{"formula": "CuAl2-type Ta2Ni", "sg": "I4/mcm", "xc": "BLYP", "average DOS within approximately ±0.4 eV of the Fermi level [states/eV per atom]": 0.973}
{"formula": "Hf3Zr2CN4", "sg": "I4mm", "xc": "DFT-HSE06", "average DOS within approximately ±0.4 eV of the Fermi level [states/eV per atom]": 0.224}
{"formula": "Sc2Co7NiAl2", "sg": "Cmm2", "case": "close dopant pair", "xc": "DFT-PBEsol", "average DOS within approximately ±0.4 eV of the Fermi level [states/eV per atom]": 1.175, "spin polarization near the Fermi level [%]": -37.51, "net spin magnetization integrated over the cell [Bohr magnetons]": 10.52, "largest local spin magnetic moment μ_spin [Bohr magnetons]": 0.944, "pair association energy (negative favors association) [eV]": -0.024}
{"formula": "La2Cu2O5", "sg": "P42/m", "case": "substitutional Ba impurity at the La site, 1 out of 8", "xc": "WC", "average DOS within approximately ±0.4 eV of the Fermi level [states/eV per atom]": 0.374}